Mo₃Ge₄Si₂ (space group C2/m, monoclinic), substitutional Ga impurity at the Ge site (next to 3 Ge, 5 Mo and 2 Si), 1 out of 12
functional: DFT (PBEsol)
electronic density of states near the Fermi level (within about 0.4 eV): 0.247 states/eV per atom

MnCo₂Al (space group Fm-3m, cubic), substitutional Fe impurity at the Co site, 1 out of 16
functional: DFT (LDA)
electronic density of states near the Fermi level (within about 0.4 eV): 0.792 states/eV per atom
spin polarisation near the Fermi level: 71.85 %
total magnetization of the cell: 31.04 μB
maximum local spin moment: 2.529 μB

NiAg₁₁Sn₄ (space group Pmm2, orthorhombic), substitutional In impurity at the Ag site (site 1 of 7), 1 out of 22
functional: DFT (r2SCAN)
electronic density of states near the Fermi level (within about 0.4 eV): 0.328 states/eV per atom

MnGaAl (space group Amm2, orthorhombic)
functional: DFT (r2SCAN)
electronic density of states near the Fermi level (within about 0.4 eV): 0.436 states/eV per atom
spin polarisation near the Fermi level: -18.15 %
maximum local spin moment: 2.371 μB

ZrRhZnIn (space group F-43m, cubic), neutral Zn vacancy, periodic cell with 32 atoms
functional: DFT (r2SCAN)
electronic density of states near the Fermi level (within about 0.4 eV): 0.482 states/eV per atom

InGeGaTe₃ (space group Fmm2, orthorhombic)
functional: hybrid DFT (HSE06)
electronic density of states near the Fermi level (within about 0.4 eV): 0.288 states/eV per atom

Mg₃Y₃IrCuZn (space group P3, trigonal), neutral O at an interstitial site, periodic cell with 27 atoms
functional: hybrid DFT (HSE06)
electronic density of states near the Fermi level (within about 0.4 eV): 0.592 states/eV per atom

TaMo₃S₆Se₂ (space group P-6m2, hexagonal), substitutional P impurity at the S site (site 3 of 3), 1 out of 18
functional: MVS
electronic density of states near the Fermi level (within about 0.4 eV): 0.261 states/eV per atom

La₂Pd₂Bi (space group P4/mbm, tetragonal), neutral La vacancy, periodic cell with 30 atoms
functional: r2SCAN+SOC
electronic density of states near the Fermi level (within about 0.4 eV): 0.565 states/eV per atom

CaIn₃ (space group P6₃/mmc, hexagonal)
functional: OFR2
electronic density of states near the Fermi level (within about 0.4 eV): 0.510 states/eV per atom

TaMoN (space group P4/nmm), Nb substituting for Ta, 1 in 8
functional: DFT (PBEsol)
electronic density of states near the Fermi level (within about 0.4 eV): 0.287 states/eV per atom

B8 AlP
functional: rev-vdW-DF2
electronic density of states near the Fermi level (within about 0.4 eV): 0.188 states/eV per atom

Sc₃Pd₂In₃ (space group P-62m, hexagonal), neutral Pd vacancy, periodic cell with 24 atoms
functional: hybrid DFT (HSE06)
electronic density of states near the Fermi level (within about 0.4 eV): 0.504 states/eV per atom

TaWS4 (space group P-6m2)
functional: vdW-DF-cx
electronic density of states near the Fermi level (within about 0.4 eV): 0.345 states/eV per atom

Hf₂PdNi₃Al₂ (space group P3m1, trigonal), neutral Pd self-interstitial, periodic cell with 32 atoms
functional: DFT (r2SCAN)
electronic density of states near the Fermi level (within about 0.4 eV): 0.508 states/eV per atom

Ta₄BiS₇ (space group Cm, monoclinic), intermediate defect pair
functional: TM
electronic density of states near the Fermi level (within about 0.4 eV): 0.492 states/eV per atom

Mg₄Pt₅Al (space group P4/mmm, tetragonal), substitutional Ga impurity at the Al site, 1 out of 4
functional: DFT (r2SCAN)
electronic density of states near the Fermi level (within about 0.4 eV): 0.232 states/eV per atom

HfVAl2 (space group P4/mmm), neutral C interstitial, 32-atom cell
functional: DFT (PBEsol)
electronic density of states near the Fermi level (within about 0.4 eV): 0.740 states/eV per atom

Zr₅Pb₃Te (space group P6₃/mcm, hexagonal), neutral Zr vacancy (8-fold site), periodic cell with 36 atoms
functional: rev-vdW-DF2
electronic density of states near the Fermi level (within about 0.4 eV): 0.624 states/eV per atom

U₂Ni₁₂P₇ (space group P-6, hexagonal), neutral P vacancy (7-fold site), periodic cell with 42 atoms
functional: N12
electronic density of states near the Fermi level (within about 0.4 eV): 0.994 states/eV per atom
spin polarisation near the Fermi level: 29.59 %
total magnetization of the cell: 8.585 μB
maximum local spin moment: 1.872 μB

LaAg₂Zn (space group R-3m, rhombohedral)
functional: DFT (PBEsol)
electronic density of states near the Fermi level (within about 0.4 eV): 0.658 states/eV per atom

Ta4ReMo2Ir (space group Pmmm)
functional: TPSS
electronic density of states near the Fermi level (within about 0.4 eV): 0.468 states/eV per atom

MgRh₃B (space group Pm-3m, cubic), substitutional Ga impurity at the B site, dopant: Ga, 25%
functional: hybrid DFT (HSE06)
electronic density of states near the Fermi level (within about 0.4 eV): 0.521 states/eV per atom

Fr₂KRuF₆ (space group Fm-3m, cubic)
functional: DFT (r2SCAN)
electronic density of states near the Fermi level (within about 0.4 eV): 0.120 states/eV per atom
spin polarisation near the Fermi level: -93.25 %
maximum local spin moment: 0.720 μB